First-principles data

At the r²SCAN level, amorphous Hf47Sr33Al10Si10 oxynitride with 30% N (remark: a learned potential made the glass) shows a DC dielectric constant of 15.2.
According to r²SCAN, a-Al0.7Hf0.3O0.967N0.455 (remark: a learned potential made the glass) has a DC dielectric constant of 13.5.
According to r²SCAN, amorphous Si50P26Al24 oxide (remark: a learned potential made the glass) has a DC dielectric constant of 4.26.
According to r²SCAN, amorphous 78Al2O3·22Y2O3 (remark: a learned potential made the glass) has a DC dielectric constant of 9.50.
At the r²SCAN level, amorphous Sn39Ga22Zn22Al17 oxide (remark: a learned potential made the glass) shows a DC dielectric constant of 12.6.
At the r²SCAN level, amorphous 75HfO2·15Y2O3·5.6Al2O3·4.4Ta2O5 (remark: a learned potential made the glass) shows a DC dielectric constant of 19.8.
According to r²SCAN, amorphous Hf52Si27Al11Zr10 oxide (remark: a learned potential made the glass) has a DC dielectric constant of 13.1.
At the r²SCAN level, amorphous 54TiO2·46SrO (remark: a learned potential made the glass) shows a DC dielectric constant of 16.8.
At the r²SCAN level, amorphous 60.5SiO2·16.3B2O3·11.6GeO2·11.6MgO (remark: a learned potential made the glass) shows a DC dielectric constant of 4.22.
At the r²SCAN level, a-Ge48Se5S47 (remark: a learned potential made the glass) shows a DC dielectric constant of 16.6.
According to r²SCAN, amorphous Si51Y19Mg18Ba12 oxynitride with 18% N (remark: a learned potential made the glass) has a DC dielectric constant of 10.4.
According to r²SCAN, amorphous Zr55Hf40Al5 oxide (remark: a learned potential made the glass) has a DC dielectric constant of 22.5.
At the r²SCAN level, amorphous 85.7HfO2·14.3Nb2O5 (remark: a learned potential made the glass) shows a DC dielectric constant of 20.4.
According to r²SCAN, amorphous Zr57Ta43 oxide (remark: a learned potential made the glass) has a DC dielectric constant of 20.6.
According to r²SCAN, amorphous 72.6HfO2·27.4Ta2O5 (remark: a learned potential made the glass) has a DC dielectric constant of 16.6.
At the r²SCAN level, amorphous 26.5Nb2O5·25Al2O3·28.8ZrO2·19.7SiO2 (remark: a learned potential made the glass) shows a DC dielectric constant of 13.6.